Q: What does r2SCAN+rVV10 give for Zr on Mo's site in free-standing monolayer 2H-MoSe2?
A: The most stable charge with Fermi level in mid gap is -1 e.

Task: estimate the dielectric-dependent range-separated hybrid r2SCAN result for Sb adatom on free-standing monolayer 2H-WSe2.
Answer: most stable charge with Fermi level in mid gap 0.00 e, highest stable charge 1 e and lowest stable charge -1 e

Q: What does rev-vdW-DF2 give for intralayer S_i in freestanding 1L-WS2 (2H, biaxial strain ε = +4%)?
A: The most stable charge with Fermi level in mid gap is 0.00 e.

Task: estimate the r2SCAN+rVV10 result for Pt on Mo's site in free-standing monolayer 2H-MoTe2.
Answer: most stable charge with Fermi level in mid gap 0.00 e

Q: What does rev-vdW-DF2 give for Y adatom on free-standing monolayer 2H-MoS2 (remark: a further charge may be stable)?
A: The most stable charge with Fermi level in mid gap is 1 e.

Q: What does HSE06 give for substitutional defect Na_In in an unsupported InSe sheet one monolayer thick (remark: a charge is only barely stable; a further charge may be stable)?
A: The most stable charge with Fermi level in mid gap is 0.00 e, the highest stable charge is 2 e and the lowest stable charge is -2 e.

Task: estimate the rev-vdW-DF2 result for h-BN (monolayer, free-standing), defect: N_B.
Answer: most stable charge with Fermi level in mid gap 0.00 e

Q: What does dielectric-dependent range-separated hybrid r2SCAN give for the in-layer Ti interstitial defect in free-standing ML 1T-HfS2 (remark: a further charge may be stable)?
A: The most stable charge with Fermi level in mid gap is 2 e, the highest stable charge is 2 e and the lowest stable charge is 0.00 e.

Task: estimate the rev-vdW-DF2 result for substitutional O2 on the Se site in freestanding single-layer 1T-PtSe2.
Answer: most stable charge with Fermi level in mid gap 0.00 e

Q: What does r2SCAN+rVV10 give for O-for-S substitution in a freestanding 1T-phase SnS2 monolayer?
A: The most stable charge with Fermi level in mid gap is 0.00 e.